DFT results

1. tetragonal Ga₃Te₂S in I4/mmm, at p = 3 GPa: PBEsol average DOS within approximately ±0.2 eV of the Fermi level 0.393 states/eV per atom
2. B2 HfRu in Pm3̄m: r2SCAN average DOS within approximately ±0.2 eV of the Fermi level 0.181 states/eV per atom, mean Fermi speed 7.899 10⁵ m/s, Hill shear modulus 110.0 GPa, Hill Young's modulus EH 281.3 GPa, single-crystal elastic constant C11 416.9 GPa, single-crystal elastic constant C12 110.0 GPa
3. tetragonal RuNiCuAl₂ in I4mm, same cell size and shape as RuNiAgAl₂: WC average DOS within approximately ±0.2 eV of the Fermi level 0.564 states/eV per atom
4. rhombohedral VTiCN in R3m: AM05 average DOS within approximately ±0.2 eV of the Fermi level 0.410 states/eV per atom, mean Fermi speed 4.369 10⁵ m/s
5. hexagonal Mn₂Sb in P6̄2m: PBEsol average DOS within approximately ±0.2 eV of the Fermi level 1.018 states/eV per atom, DOS spin polarization near EF -63.03 %, largest on-site spin moment 3.088 μ_B; vs experiment: Mn2Sb (Cu2Sb type, P4/nmm): ordered moment = 2.13 μB (for Mn, Mn I site)
6. NaTl-type LiIn: PBE average DOS within approximately ±0.2 eV of the Fermi level 0.217 states/eV per atom, mean Fermi speed 6.308 10⁵ m/s
7. Au3Cu in Pm-3m: PBEsol+D3(BJ) (remark: doubtful) average DOS within approximately ±0.2 eV of the Fermi level 0.236 states/eV per atom
8. tetragonal Na₂MnCoAs₂ in P4̄m2, biaxially strained by +1.6% in the (110) plane: WC (remark: doubtful) average DOS within approximately ±0.2 eV of the Fermi level 0.620 states/eV per atom, DOS spin polarization near EF 22.84 %, largest on-site spin moment 2.792 μ_B